{"compound": "triclinic C22H18O2", "space_group": "P-1", "system": "at 0.5 GPa", "method": "HSE06+D3(BJ)", "remark": "doubtful: the cell isn't fully relaxed", "theoretical band gap [eV]": 3.20}
{"compound": "BaCa3Sn2Sb4", "space_group": "C2", "system": "at 4 GPa", "method": "mBEEF", "theoretical band gap [eV]": 0.00}
{"compound": "tetragonal Sc4SbTe4", "space_group": "I4/m", "method": "r2SCAN meta-GGA", "theoretical band gap [eV]": 0.00}
{"compound": "orthorhombic CaMg2CdTe3Se", "space_group": "Cmcm", "method": "sX-LDA", "theoretical band gap [eV]": 0.35}
{"compound": "hexagonal Fe2Ni7", "space_group": "P-62m", "system": "+2.4% biaxial strain in the (10-10) plane", "method": "PBEsol+DMFT", "theoretical band gap [eV]": 0.00}
{"compound": "triclinic C4N5S3", "space_group": "P-1", "system": "at 2 GPa", "method": "r²SCAN+D3(BJ)-ATM", "theoretical band gap [eV]": 0.00}
{"compound": "tetragonal FeNiAg2", "space_group": "P4mm", "method": "GGA-PBEsol", "theoretical band gap [eV]": 0.00}
{"compound": "tetragonal Ba4SnCl10", "space_group": "I4/m", "method": "BEEF-vdW", "theoretical band gap [eV]": 4.18}
{"compound": "tetragonal Ba2Ca2SbBiS", "space_group": "I4mm", "method": "DFT-LDA", "theoretical band gap [eV]": 0.48}
{"compound": "hexagonal ScPd6Sn2", "space_group": "P-62m", "method": "r²SCAN+rVV10", "theoretical band gap [eV]": 0.00}
{"compound": "tetragonal ZnTe", "space_group": "P4/nmm", "method": "PBEsol+SOC", "theoretical band gap [eV]": 0.00, "experimental value": "ZnTe (cubic, F-43m): band gap 2.28 eV (300 K, direct)"}
{"compound": "tetragonal Pb4CdS4Te", "space_group": "I4/m", "system": "-0.5% uniaxial strain along [100]", "method": "MS1", "theoretical band gap [eV]": 0.77}
{"compound": "tetragonal Sn4SSe2Te", "space_group": "P4/mmm", "method": "HSE06 hybrid DFT", "theoretical band gap [eV]": 0.00}
{"compound": "C5H4N2O3Se2", "space_group": "P-1", "method": "TASK", "theoretical band gap [eV]": 2.61}
{"compound": "MgAgZn2S4", "space_group": "Ama2", "method": "HSE06 hybrid DFT", "theoretical band gap [eV]": 0.00}
{"compound": "trigonal HfZr3S6Se2", "space_group": "P3m1", "method": "r²SCAN0", "theoretical band gap [eV]": 1.79}